DFT results

Formula & Symmetry & Method & Unit-cell parameter a [Å] & Cell length b [Å] & c-axis lattice parameter [Å] & Crystal density [g/cm³] & Average distance from each atom to its closest neighbor [Å] & Conventional-cell β [degrees] \\
\hline
NiPd2PtSi4 & Pm & PBE & 5.510 & 3.488 & 6.011 & 8.322 & 2.393 & 90.17 \\